Calculated properties

## Sc5PBi3As (Imm2)
PET-OMat-S (machine-learned potential) results
formation energy: -0.9 eV/atom

## TaV2Fe3 (P4/mmm)
r²SCAN results
formation energy: 0.1 eV/atom

## PdNi5Te8 (F-43m)
PBEsol results
formation energy: -0.3 eV/atom

## MnRuBi2P2 (Pm)
MACE-MPA-0 (machine-learned potential) results
formation energy: -0.1 eV/atom

## RuTlF6 (R-3m)
SCAN+rVV10 results
remark: doubtful: it includes the strain energy of another functional's geometry
formation energy: -2.1 eV/atom

## Hf3ZrIn3 (P63/m)
MACE-MPA-0 (machine-learned potential) results
formation energy: -0.1 eV/atom

## IrRhAl4 (C2/m)
r2SCAN+SOC results
remark: doubtful: it includes the strain energy of another functional's geometry
formation energy: -0.8 eV/atom

## Tl2LiAgI2Cl2 (Pmm2)
vdW-DF-C09 results
formation energy: -1.1 eV/atom